First-principles data

With LC-ωPBE-D3(BJ)/SMD//B3LYP-D4, we obtain for the reaction of NbO(OH)2-NHNbO(OH)2 (a model cluster for the oxidized niobium nitride surface) with H2O2 in water that breaks the Nb–N bond without O–O cleavage (3 further explicit waters, etchant at 1 mol/L, a path on which the metal first binds the new group) (remark: this method missed its lab check; the change with temperature is unreliable; the metal has fewer neighbors than in many solids, so may react far more easily than its film; the metal may hold too few waters; ωB97M-V's barriers on metals are below measured ones; forms with a further bridge, which can be much lower, were left out) a decadic logarithm of the Eyring–Polanyi rate per bond in s⁻¹ at 80 °C with etchant at 1 mol dm⁻³ of 11.4.
Calculations on the aqueous cleavage of the Hf-O bond of Hf(OH)3-OY(OH)2(H2O) (a cluster model of doped or mixed HfO2) by H2O2 (keeping its O-O bond) (3 further explicit waters, etchant at 1 mol/L, a path on which the metal first binds the new group) with PBE0-D3(BJ)/SMD//B3LYP-D4 (remark: this method missed its lab check; the change with temperature is unreliable; the metal has fewer neighbors than in many solids, so may react far more easily than its film; the metal may hold too few waters; ωB97M-V's barriers on metals are below measured ones; forms with a further bridge, which can be much lower, were left out) yield a decadic logarithm of the Eyring–Polanyi rate per bond in s⁻¹ at 80 °C with etchant at 1 mol dm⁻³ of 3.8.
With ωB97M-V/C-PCM//B3LYP-D4, we obtain for the wet-etch step in which HF in water breaks the Ge-Si bond of the SiGe cluster model GeH2(SiH3)-SiH3 (4 further explicit waters, etchant at 1 mol/L, direct path with no adduct) (remark: this method missed its lab check; the change with temperature is unreliable; ωB97M-V's barriers for Ge and SiGe are far above those from measured etch rates) a decadic logarithm of the Eyring–Polanyi rate per bond in s⁻¹ at 80 °C with etchant at 1 mol dm⁻³ of -15.4.
With LC-ωPBE-D3(BJ)/SMD//B3LYP-D4, we obtain for the aqueous cleavage of the Si-As bond of SiH2(OH)-AsH2 (a cluster model of arsenic-doped silicon) by F⁻ with NH4⁺ (3 further explicit waters, etchant at 1 mol/L, its parts already together, associative path) (remark: this method missed its lab check; the change with temperature is unreliable) a log10(k_Eyring/s⁻¹) per bond at 80 °C with 1 mol/L pre-associated etchant of 4.8.
With DLPNO-CCSD(T)/CBS//B3LYP-D4 plus ωB97M-V/SMD solvation, we obtain for the aqueous cleavage of the Si-O bond of Si(OH)2-O in the ring Si(OH)2O(SiH2O) (a cluster model of strained SiO2) by F⁻ with NH4⁺ (3 further explicit waters, etchant at 1 mol/L, its parts already together, associative path) (remark: this method missed its lab check; the change with temperature is unreliable) a log10(k_Eyring/s⁻¹) per bond at 80 °C with 1 mol/L pre-associated etchant of 7.5.
Calculations on the reaction In(OH)2(H2O)-AsH2 + CH3COOH (aq, In-As cleavage, InAs cluster model) (3 further explicit waters, etchant at 1 mol/L, a path on which the metal first binds the new group) with PBE0-D3(BJ)/SMD//B3LYP-D4 (remark: this method missed its lab check; the change with temperature is unreliable; the metal has fewer neighbors than in many solids, so may react far more easily than its film; the metal may hold too few waters; ωB97M-V's barriers on metals are below measured ones) yield a decadic logarithm of the Eyring–Polanyi rate per bond in s⁻¹ at 80 °C with etchant at 1 mol dm⁻³ of -1.1.
Calculations on the reaction Si(OH)3-OAl(OH)2(H2O) + HF + H3O⁺ (aqueous Si–O cleavage, Al silicate cluster model) (3 further explicit waters, etchant at 1 mol/L, its parts already together, associative path) with LC-ωPBE-D3(BJ)/SMD//B3LYP-D4 (remark: this method missed its lab check; the metal has fewer neighbors than in many solids, so may react far more easily than its film; the metal may hold too few waters; forms with a further bridge, which can be much lower, were left out) yield a log10(k_Eyring/s⁻¹) per bond at 25 °C with 1 mol/L pre-associated etchant of 3.2.
Calculations on the aqueous cleavage of the Ga-O bond of Ga(OH)2(H2O)-OSi(OH)3 (a cluster model of a silicate of Ga) by acid hydrolysis with H3O⁺ (3 further explicit waters, etchant at 1 mol/L, hydrolysis) with PBE0-D3(BJ)/SMD//B3LYP-D4 (remark: this method missed its lab check; the change with temperature is unreliable; the metal has fewer neighbors than in many solids, so may react far more easily than its film; the metal may hold too few waters; ωB97M-V's barriers on metals are below measured ones; forms with a further bridge, which can be much lower, were left out) yield a decadic logarithm of the Eyring–Polanyi rate per bond in s⁻¹ at 80 °C with etchant at 1 mol dm⁻³ of 8.1.
Calculations on the aqueous cleavage of the In-As bond of In(OH)2(H2O)-AsH2 (a cluster model of InAs) by acid hydrolysis with H3O⁺ (6 further explicit waters, etchant at 1 mol/L, hydrolysis) with r2SCAN-D4/SMD//B3LYP-D4 (remark: this method missed its lab check; the change with temperature is unreliable; the metal has fewer neighbors than in many solids, so may react far more easily than its film; the metal may hold too few waters; ωB97M-V's barriers on metals are below measured ones) yield a decadic logarithm of the Eyring–Polanyi rate per bond in s⁻¹ at 80 °C with etchant at 1 mol dm⁻³ of 0.9 and a decadic logarithm of the Eyring–Polanyi rate per bond in s⁻¹ at 160 °C with etchant at 1 mol dm⁻³ of 3.1.
With r2SCAN-D4/SMD//B3LYP-D4, we obtain for Ga–As bond cleavage in Ga(OH)2(H2O)-AsH2 (a cluster model of GaAs) by OH⁻ in aqueous solution (2 further explicit waters, etchant at 1 mol/L, hydrolysis) (remark: this method missed its lab check; the change with temperature is unreliable; the metal has fewer neighbors than in many solids, so may react far more easily than its film; the metal may hold too few waters; ωB97M-V's barriers on metals are below measured ones) a decadic logarithm of the Eyring–Polanyi rate per bond in s⁻¹ at 80 °C with etchant at 1 mol dm⁻³ of -0.1.
With PBE0-D3(BJ)/SMD//B3LYP-D4, we obtain for Ge–Ge scission by HF in aqueous media (germanium modeled as the Ge(GeH3)(OH)2–GeH3 cluster) (no further explicit waters, etchant at 1 mol/L, direct path with no adduct) (remark: this method missed its lab check; the change with temperature is unreliable; ωB97M-V's barriers for Ge and SiGe are far above those from measured etch rates) a decadic logarithm of the Eyring–Polanyi rate per bond in s⁻¹ at 80 °C with etchant at 1 mol dm⁻³ of -13.5.
With LC-ωPBE-D3(BJ)/SMD//B3LYP-D4, we obtain for wet-chemical oxidation of the Ge-Ge bond in the germanium model cluster GeH(GeH3)2-GeH3 by aqueous H2O2 containing F⁻ (3 further explicit waters, etchant at 1 mol/L, its parts already together, one-step oxidation) (remark: this method missed its lab check; the change with temperature is unreliable; ωB97M-V's barriers for Ge and SiGe are far above those from measured etch rates) a log10(k_Eyring/s⁻¹) per bond at 80 °C with 1 mol/L pre-associated etchant of -16.7.
With PBE0-D3(BJ)/SMD//B3LYP-D4, we obtain for Ge–Si bond cleavage in GeH2(SiH3)-SiH3 (a cluster model of SiGe) by HF2⁻ in aqueous solution (4 further explicit waters, etchant at 1 mol/L, direct path with no adduct) (remark: this method missed its lab check; the change with temperature is unreliable; ωB97M-V's barriers for Ge and SiGe are far above those from measured etch rates) a decadic logarithm of the Eyring–Polanyi rate per bond in s⁻¹ at 80 °C with etchant at 1 mol dm⁻³ of -11.6.
With ωB97M-V/SMD//B3LYP-D4, we obtain for the wet-etch step in which H3PO4 in water breaks the Ga-P bond of the GaP cluster model Ga(OH)2(H2O)-PH2 (3 further explicit waters, etchant at 1 mol/L, a path on which the metal first binds the new group) (remark: this method missed its lab check; the metal has fewer neighbors than in many solids, so may react far more easily than its film; the metal may hold too few waters; ωB97M-V's barriers on metals are below measured ones) a decadic logarithm of the Eyring–Polanyi rate per bond in s⁻¹ at 25 °C with etchant at 1 mol dm⁻³ of 0.7.
With PBE0-D3(BJ)/SMD//B3LYP-D4, we obtain for the combined attack of HF and H3O⁺ on an Al(OH)F(H2O)-OAl(OH)2(H2O) cluster representing Al2O3 with Al–O bond rupture in aqueous medium (3 further explicit waters, etchant at 1 mol/L, its parts already together, a path on which the metal first binds the new group) (remark: this method missed its lab check; the change with temperature is unreliable; the metal has fewer neighbors than in many solids, so may react far more easily than its film; the metal may hold too few waters; ωB97M-V's barriers on metals are below measured ones; forms with a further bridge, which can be much lower, were left out) a log10(k_Eyring/s⁻¹) per bond at 80 °C with 1 mol/L pre-associated etchant of 8.4.
With r2SCAN-D4/SMD//B3LYP-D4, we obtain for the aqueous cleavage of the Si-Si bond of SiH(SiH3)2-SiH3 (a cluster model of silicon) by HF (4 further explicit waters, etchant at 1 mol/L, associative path) (remark: this method missed its lab check; the change with temperature is unreliable) a decadic logarithm of the Eyring–Polanyi rate per bond in s⁻¹ at 80 °C with etchant at 1 mol dm⁻³ of -6.3.